Computed values

Calculations on Tl$_{2}$BaXeSe$_{2}$ (R$\bar{3}$m, no. 166) with r²SCAN+rVV10 yield a density of 5.79 g/cm³, an energy above competing phases of 44 meV/atom and a cohesive energy of 3.04 eV/atom.
Calculations on RbBaInTe$_{3}$ (Cmcm, no. 63) with r²SCAN+rVV10 yield a density of 4.80 g/cm³, an energy above competing phases of 59 meV/atom and a cohesive energy of 3.44 eV/atom.
With r²SCAN+rVV10, we obtain for KPt$_{2}$ (Imma, no. 74) (ISPIN = 1) a density of 11.25 g/cm³, a cohesive energy of 4.22 eV/atom and a states at Fermi level of 0.96 per eV per atom.
With DFT (r2SCAN), we obtain for Ba(OH)2·H2O (Pmc21) a density of 3.70 g/cm³, an energy above competing phases of -4 meV/atom and a cohesive energy of 4.11 eV/atom. Experimentally, Ba(OH)2(H2O) (phase not stated) has a density of 3.743 g/cm³ (298 K).
With r²SCAN+rVV10, we obtain for PbHfO$_{4}$ (P2/c, no. 13) a density of 9.67 g/cm³ and a cohesive energy of 5.95 eV/atom.
Calculations on LiCuO$_{2}$ (Cmme, no. 67) with r²SCAN+rVV10 yield a density of 4.47 g/cm³, an energy above competing phases of 54 meV/atom and a cohesive energy of 4.13 eV/atom.
Calculations on AuInCl$_{6}$ (C2, no. 5) (ISPIN = 1) with r²SCAN+rVV10 yield a density of 4.17 g/cm³ and a cohesive energy of 2.71 eV/atom.
With DFT (r2SCAN), we obtain for Cs$_{2}$Pd$_{2}$Pt (R$\bar{3}$m, no. 166) a density of 5.44 g/cm³ and a cohesive energy of 3.18 eV/atom.
With DFT (r2SCAN), we obtain for Ca2Mg3ZnN4 (P-3m1) a density of 3.54 g/cm³, an energy above competing phases of 10 meV/atom and a cohesive energy of 3.88 eV/atom.
Calculations on ZrIrGe (Pnma) (no spin) with DFT (r2SCAN) yield a density of 11.49 g/cm³, a cohesive energy of 6.50 eV/atom and a states at Fermi level of 0.455 per eV per atom.
With DFT (r2SCAN), we obtain for KCu$_{2}$NbS$_{4}$ (Ama2, no. 40) a density of 3.41 g/cm³, an energy above competing phases of -8 meV/atom and a cohesive energy of 4.36 eV/atom.
Calculations on hexagonal antiperovskite Ba$_{3}$SbN with r²SCAN+rVV10 yield a density of 5.59 g/cm³, an energy above competing phases of -148 meV/atom and a cohesive energy of 3.99 eV/atom.
With DFT (r2SCAN), we obtain for La$_{2}$Pt$_{2}$InGe$_{2}$Sb (Immm, no. 71) a density of 9.48 g/cm³, an energy above competing phases of 71 meV/atom, a cohesive energy of 4.99 eV/atom and a states at Fermi level of 0.29 per eV per atom.
Calculations on TiCuGe2 (I4/mmm) with DFT (r2SCAN) yield a density of 7.10 g/cm³, an energy above competing phases of 93 meV/atom, a cohesive energy of 4.35 eV/atom and a states at Fermi level of 0.45 per eV per atom.
Calculations on K$_{4}$Ru$_{4}$Zn$_{2}$As$_{5}$ (I4/mmm, no. 139) with r²SCAN+rVV10 yield a density of 5.56 g/cm³, a cohesive energy of 3.61 eV/atom and a states at Fermi level of 0.46 per eV per atom.
Calculations on LaPdSb (P6$_{3}$mc, no. 186) with r²SCAN+rVV10 yield a density of 8.09 g/cm³, an energy above competing phases of -104 meV/atom, a cohesive energy of 5.09 eV/atom and a states at Fermi level of 0.13 per eV per atom.
With DFT (r2SCAN), we obtain for ThNiC2 (Amm2) a density of 9.75 g/cm³, an energy above competing phases of 27 meV/atom, a cohesive energy of 6.77 eV/atom and a states at Fermi level of 0.34 per eV per atom.
With DFT (r2SCAN), we obtain for Gd$_{3}$Y$_{2}$Pt$_{2}$Ge (I$\bar{4}$2m, no. 121) a density of 9.28 g/cm³, an energy above competing phases of 46 meV/atom, a cohesive energy of 5.39 eV/atom and a states at Fermi level of 0.65 per eV per atom.
With r²SCAN+rVV10, we obtain for NbRhSb (Pnma, no. 62) a density of 9.98 g/cm³, an energy above competing phases of 191 meV/atom, a cohesive energy of 5.53 eV/atom and a states at Fermi level of 0.38 per eV per atom.
With DFT (r2SCAN), we obtain for PrHoAl4 (F-43m) a density of 5.50 g/cm³, an energy above competing phases of 17 meV/atom and a states at Fermi level of 0.84 per eV per atom.
Calculations on HoRh$_{2}$Ge$_{2}$ (I4/mmm, no. 139) with DFT (r2SCAN) yield a density of 9.93 g/cm³, an energy above competing phases of -20 meV/atom and a states at Fermi level of 0.47 per eV per atom.
With r²SCAN+D4, we obtain for α-GeSe a density of 5.22 g/cm³ and an energy above competing phases of 18 meV/atom. As measured, it has a density of 5.6 g/cm³.
With r²SCAN+rVV10, we obtain for CdSnO3 (Pnma) a density of 7.72 g/cm³, an energy above competing phases of 4 meV/atom and a cohesive energy of 4.38 eV/atom. Experimentally, CdSnO3 (Pnma) has a density of 7.615 g/cm³ (perovskite type, X-ray cell volume).
Calculations on HfIrGe (Pnma) with DFT (r2SCAN) yield a density of 14.94 g/cm³, an energy above competing phases of -85 meV/atom, a cohesive energy of 6.68 eV/atom and a states at Fermi level of 0.58 per eV per atom.